| Crystal | Space group | Case | Functional | Remark | Result |
|---|---|---|---|---|---|
| TiTaC2 | P4mm | Pb incorporated on the Ta sublattice (site 1 of 3), 1/12 substitution | r2SCAN+rVV10+SOC | - | DOS within ~0.4 eV of E_F 0.279 states/eV per atom |
| W2MoReS8 | Imm2 | neutral native Mo interstitial, 24-atom supercell | HSE | doubtful: the cells may differ in a second way, such as a distortion that only some of them made, so their differences needn't come from the stated change | DOS within ~0.4 eV of E_F 0.238 states/eV per atom |
| Sc4Ir7Ge6 | Im-3m | Si incorporated on the Ge sublattice, 1/12 substitution | MS-B86bl | - | DOS within ~0.4 eV of E_F 0.388 states/eV per atom |
| Y2AlCo3 | R-3m | - | GGA-PBEsol | - | DOS within ~0.4 eV of E_F 1.140 states/eV per atom |
| TaRhCoZn | F-43m | neutral Ta-on-Co antisite, 32-atom cell | BEEF-vdW | - | DOS within ~0.4 eV of E_F 0.645 states/eV per atom; spin polarization P close to the Fermi level 7.48 %; total magnetic moment per cell 4.103 Bohr magnetons; maximum local spin moment 0.723 Bohr magnetons |
| Fe6SnSi | P4/mmm | Sb substituting for Sn, 1 in 4 | GGA-PBEsol | - | DOS within ~0.4 eV of E_F 0.882 states/eV per atom; spin polarization P close to the Fermi level -13.22 %; total magnetic moment per cell 43.1 Bohr magnetons; maximum local spin moment 2.667 Bohr magnetons |
| Ti2ZrMoSe8 | - | neutral Ti vacancy in a sheet, 24-atom supercell | r²SCAN | - | DOS within ~0.4 eV of E_F 0.293 states/eV per atom; total magnetic moment per cell 0.000 Bohr magnetons; maximum local spin moment 0.000 Bohr magnetons |
| Hf5ZrFeAs2 | Amm2 | - | GGA-PBEsol | - | DOS within ~0.4 eV of E_F 0.795 states/eV per atom; Hill-averaged shear modulus G_H 79.86 GPa; E_Hill 202.4 GPa; ω_max(Γ) of the simulation cell 226.7 cm⁻¹; ΔH_mix relative to Zr6FeAs2 (P-62m) and Hf6FeAs2 (P-62m) 12.84 meV per atom; isotropic Poisson ratio (VRH) 0.268 |
| HfNi2Si2 | I4/mmm | Na incorporated on the Hf sublattice, 1/5 substitution | r²SCAN | - | DOS within ~0.4 eV of E_F 0.543 states/eV per atom |
| La2BiO2 | I4/mmm | - | TM | - | DOS within ~0.4 eV of E_F 0.160 states/eV per atom |
| MnPt2Cu5 | Pbam | - | r²SCAN | - | DOS within ~0.4 eV of E_F 0.296 states/eV per atom; maximum local spin moment 4.074 Bohr magnetons |
| Ti4Pd4Zn | I4/mmm | neutral Zn-on-Ti antisite, 27-atom cell | optB88-vdW | - | DOS within ~0.4 eV of E_F 0.941 states/eV per atom |
| TiIrO4 | I41md | - | v2-sregTM | - | DOS within ~0.4 eV of E_F 0.422 states/eV per atom |
| Rh5Ge7 | I4mm | - | MS0 | - | DOS within ~0.4 eV of E_F 0.395 states/eV per atom |
| HfTa2SnSe8 | P2/m | - | DFT-LDA | - | DOS within ~0.4 eV of E_F 0.266 states/eV per atom |
| MgScCuZn | F-43m | neutral Zn-on-Cu antisite, 32-atom cell | vdW-DF2 | - | DOS within ~0.4 eV of E_F 0.491 states/eV per atom |
| Ti2Ir6B | Fm-3m | - | HSE | - | DOS within ~0.4 eV of E_F 0.274 states/eV per atom |
| Ta3Ir | Pm-3n | - | BEEF-vdW | - | DOS within ~0.4 eV of E_F 0.587 states/eV per atom |
| Sr2Ir4InSb3 | P-4m2 | neutral Sb vacancy (5-fold site), 40-atom supercell | GGA-PBEsol | - | DOS within ~0.4 eV of E_F 0.548 states/eV per atom |
| Ca4Ga2Al | R-3m | - | PBEsol+D3(BJ) | - | DOS within ~0.4 eV of E_F 0.641 states/eV per atom |
| VCo7 | P-6m2 | - | r2SCAN+rVV10 | doubtful | DOS within ~0.4 eV of E_F 0.815 states/eV per atom; spin polarization P close to the Fermi level -61.50 %; maximum local spin moment 1.891 Bohr magnetons |
| Ca2Ni4ZnP3 | P-4m2 | neutral C interstitial, 30-atom supercell | HSE | - | DOS within ~0.4 eV of E_F 0.318 states/eV per atom |
| Nb2W3MoC6 | Pmm2 | P incorporated on the C sublattice (site 4 of 6), x_P = 16.7% | SCAN | - | DOS within ~0.4 eV of E_F 0.341 states/eV per atom |
| Ga5Al3N6As2 | P3m1 | neutral N vacancy (site 3 of 6), 48-atom supercell | DFT-LDA | - | DOS within ~0.4 eV of E_F 0.155 states/eV per atom |
| TiNb2Sn | P42/mmc | neutral Sn-on-Nb antisite, 32-atom cell | r2SCAN+SOC | doubtful: the average over energy may be far from the value at the Fermi level itself, and can even change the other way | DOS within ~0.4 eV of E_F 0.988 states/eV per atom |
| Nb5Si3 | P63/mcm | - | SOGGA | - | DOS within ~0.4 eV of E_F 0.714 states/eV per atom |
| Rh4PdAl5 | P4/mmm | neutral Rh vacancy (site 1 of 2), 40-atom supercell | r²SCAN | - | DOS within ~0.4 eV of E_F 0.296 states/eV per atom |
| In5GaAs2Sb4 | Pm | Sn incorporated on the Sb sublattice (site 4 of 4), 1/8 substitution | r²SCAN | - | DOS within ~0.4 eV of E_F 0.467 states/eV per atom |
| In2BiO5 | C2/c | - | HSE | doubtful: the average over energy may be far from the value at the Fermi level itself, and can even change the other way | DOS within ~0.4 eV of E_F 0.180 states/eV per atom |
| Be2Pb2PAs3 | C2 | - | GGA-PBEsol | - | DOS within ~0.4 eV of E_F 0.098 states/eV per atom |
| TaW4MoN6 | P3m1 | neutral W vacancy (site 4 of 4), 48-atom supercell | r2SCAN+D3(BJ) | - | DOS within ~0.4 eV of E_F 0.543 states/eV per atom |
| Zr5Ge4 | P63/mcm | - | r2SCAN+SOC | - | DOS within ~0.4 eV of E_F 0.484 states/eV per atom |